DFT results

r²SCAN gives a neutral arsenic vacancy defect (Vac(As)) in indium(III) arsenide (supercell of 32 atoms) (remark: doubtful) a total spin magnetic moment of the cell of 0.323 μB and a largest on-site spin moment of 0.022 μB.
r2SCAN+D3(BJ)-ATM gives a substitutional silver impurity at the calcium site (Ag(Ca)) in calcium tungsten oxide (space group P2/c) (1 out of 4) a total spin magnetic moment of the cell of 1 μB and a largest on-site spin moment of 0.473 μB.
rev-vdW-DF2 predicts that a substitutional bromine impurity at the selenium site (Br(Se)) (site 3 of 3) in ordered InSe0.75S0.25 (space group P3m1) (dopant: Br, 8.33%) (remark: doubtful: the moment doesn't fit the electron count, so bands are partly filled on this k-mesh) has a total spin magnetic moment of the cell of 0.556 μB and a largest on-site spin moment of 0.039 μB.
r2SCAN+rVV10 predicts that a neutral B vacancy in Na3BS3 (space group C2/c) (28-atom cell) (remark: doubtful) has a total spin magnetic moment of the cell of 0.500 μB and a largest on-site spin moment of 0.199 μB.